| Formula | Space group | System | Method | Remark | Result |
|---|---|---|---|---|---|
| NiGa₂O₄ | Imma | F substituting for O (FO) (next to 3 Ga and 1 Ni), site fraction 1/16 | r2SCAN+rVV10 | not the ground state; doubtful: the moment doesn't fit the electron count, so bands are partly filled on this k-mesh | net spin magnetisation per cell 7.625 Bohr magnetons; maximum spin magnetic moment on a single atom 1.646 Bohr magnetons |
| Zn₇S₄Se₃ | R3m | P substituting for S (PS) (site 1 of 4), with 25% phosphorus | r2SCAN+D3(BJ) | doubtful | net spin magnetisation per cell 0.082 Bohr magnetons; maximum spin magnetic moment on a single atom 0.044 Bohr magnetons |
| ThS2 | Fm-3m | neutral Th vacancy, 48-atom cell | r2SCAN | - | net spin magnetisation per cell 4 Bohr magnetons; maximum spin magnetic moment on a single atom 0.365 Bohr magnetons |
| Ba₆S₅Te | C2/m | Bi substituting for Te (BiTe), site fraction 1/4 | r2SCAN | - | net spin magnetisation per cell 1 Bohr magnetons; maximum spin magnetic moment on a single atom 0.567 Bohr magnetons |
| Ba₂ZrTiO₆ | Fm3̄m | neutral Zr on the Ba site (ZrBa), periodic cell with 30 atoms | GAM | - | net spin magnetisation per cell 1.999 Bohr magnetons; maximum spin magnetic moment on a single atom 0.693 Bohr magnetons |
| MgCrF6 | R-3 | Fe substituting for Cr, 1 in 4 | r2SCAN+rVV10 | - | net spin magnetisation per cell 10 Bohr magnetons; maximum spin magnetic moment on a single atom 3.533 Bohr magnetons |
| CuBS₂ | I4̄2d | Bi substituting for Cu (BiCu), site fraction 1/8 | PBEsol | doubtful: the moment doesn't fit the electron count, so bands are partly filled on this k-mesh | net spin magnetisation per cell 0.575 Bohr magnetons; maximum spin magnetic moment on a single atom 0.072 Bohr magnetons |
| CaF2 | Fm-3m | O substituting for F, 12.5% O | HSE06 | - | net spin magnetisation per cell 1 Bohr magnetons; maximum spin magnetic moment on a single atom 0.897 Bohr magnetons |
| Sc₅InGaN₇ | R3m | Ti substituting for Sc (TiSc) (site 3 of 5), with 20% titanium | PBEsol | doubtful | net spin magnetisation per cell 0.156 Bohr magnetons; maximum spin magnetic moment on a single atom 0.085 Bohr magnetons |
| YSc₂InN₄ | Cmmm | neutral In vacancy defect (VIn), periodic cell with 32 atoms | LDA | doubtful: the moment doesn't fit the electron count, so bands are partly filled on this k-mesh | net spin magnetisation per cell 2.058 Bohr magnetons; maximum spin magnetic moment on a single atom 0.376 Bohr magnetons |
| BaLaMn₂S₅ | P4/mmm | neutral S vacancy defect (VS) (site 1 of 2), periodic cell with 36 atoms | HSEsol | not the ground state | net spin magnetisation per cell 38 Bohr magnetons; maximum spin magnetic moment on a single atom 4.402 Bohr magnetons |
| Ti₂TeSe₆ | - | vanadium substituting for Te in a sheet, site fraction 1/5 | HISS | - | net spin magnetisation per cell 1 Bohr magnetons; maximum spin magnetic moment on a single atom 1.920 Bohr magnetons |
| orthorhombic perovskite LaYO₃ | - | Pb substituting for Y (PbY), site fraction 1/8 | r2SCAN+rVV10 | - | net spin magnetisation per cell 1 Bohr magnetons; maximum spin magnetic moment on a single atom 0.209 Bohr magnetons |
| K₄Ta₃NbO₁₂ | Im3̄m | Zr substituting for Ta (ZrTa), site fraction 1/6 | HISS | doubtful | net spin magnetisation per cell 1 Bohr magnetons |
| GaAl₆N₇ | Imm2 | C substituting for N (CN) (site 1 of 4), with 7.14% carbon | WC | - | net spin magnetisation per cell 0.999 Bohr magnetons; maximum spin magnetic moment on a single atom 0.564 Bohr magnetons |
| hexagonal Gd2O3 | P-3m1 | S substituting for O (4-fold site), 1 in 18 | r2SCAN | - | net spin magnetisation per cell 84 Bohr magnetons; maximum spin magnetic moment on a single atom 6.928 Bohr magnetons |
| BaFeO₆I | P312 | neutral O vacancy defect (VO), periodic cell with 27 atoms | rMS-RPBEl | not the ground state | net spin magnetisation per cell 7 Bohr magnetons; maximum spin magnetic moment on a single atom 3.980 Bohr magnetons |
| Zr₂TiS₆ | P3̄m1 | N substituting for S (NS) (site 2 of 3), site fraction 1/24 | rVV10 | doubtful | net spin magnetisation per cell 0.316 Bohr magnetons; maximum spin magnetic moment on a single atom 0.044 Bohr magnetons |
| Y6MoO12 | R-3 | Ti substituting for Y, 1 in 12 | r2SCAN+D3(BJ) | - | net spin magnetisation per cell 1 Bohr magnetons |
| CrPO₅ | Cc | vanadium substituting for Cr, site fraction 1/4 | r2SCAN+rVV10 | - | net spin magnetisation per cell 3 Bohr magnetons; maximum spin magnetic moment on a single atom 0.846 Bohr magnetons |
| Rb₃KAg₂Sb₂ | Pm | Te substituting for Sb (TeSb) (site 2 of 2), site fraction 1/8 | TASK | doubtful | net spin magnetisation per cell 1 Bohr magnetons |
| CdI3 | C2 | neutral I vacancy (site 1 of 4), 32-atom cell | PBEsol | - | net spin magnetisation per cell 1 Bohr magnetons; maximum spin magnetic moment on a single atom 0.175 Bohr magnetons |
| Co₃Pd₂CuSe₈ | R3m | neutral Co on the Se site (CoSe) (next to 2 Co, 1 Cu and 1 Pd), periodic cell with 28 atoms | HSE06 | - | net spin magnetisation per cell 2.729 Bohr magnetons; maximum spin magnetic moment on a single atom 2.121 Bohr magnetons |
| MgHgS2 | I-42d | As substituting for S, 1 in 16 | AM05 | doubtful | net spin magnetisation per cell 0.110 Bohr magnetons; maximum spin magnetic moment on a single atom 0.051 Bohr magnetons |